CoPtFe₆ in P6̄m2, #187 by TM (remark: not the ground state) -> density of states within about 0.2 eV of the Fermi level 0.867 states/eV per atom, spin polarisation near the Fermi level -65.01 %, largest spin moment on one atom 2.748 μB